DFT results

formula	symmetry	case	theory	remark	surface energy [J/m2]
DyPaO4	R-3m	(01-12) surface	r²SCAN	-	0.92
Ca2HfSiO6	P2_1/c	(0 0 1) facet	r²SCAN	-	1.36
copper aluminum dioxide	P4_12_12	(1 1 0) facet	r²SCAN	perhaps lowered by a distortion	1.79
AlNbN2	P6_3mc	(10-10) facet	r²SCAN	-	2.19
Sm4Re3Al5	C222_1	(1 0 0) facet	r²SCAN	-	1.40
BaIr2O6	P6_3/mcm	(0001) facet	r²SCAN	-	0.73
sulfuryl difluoride	Fmm2	(1 1 1) facet	r2SCAN+rVV10	-	0.13
W4Ni2Rh3Ir7	Pm	(2 0 1) facet, no spin	r²SCAN	-	3.04